First-principles data

R8 Ge in R-3, Si substituting for Ge (site 1 of 2), 1 in 32; GGA-PBE; density of states within about 0.4 eV of the Fermi energy: 0.167 states/eV per atom
monoclinic MgZn2O3 (magnesium zinc oxide) in C2/m, neutral V_{O} (site 2 of 4), 24-atom cell, from the pure elements; LDA (remark: doubtful: it includes the strain energy of another functional's geometry); defect formation enthalpy ΔH_f: 5.4 eV
orthorhombic MnCl2 (manganese chloride) in Ccce; PBE+D3(BJ); calculated width of the largest electronic gap close to E_F: 2.556 eV; calculated gap between the highest occupied and lowest unoccupied levels: 2.556 eV
hexagonal ordered Zr0.25Ti0.75 (0001) in P63/mmc, 4.7 Å film; rev-vdW-DF2; WF: 4.0 eV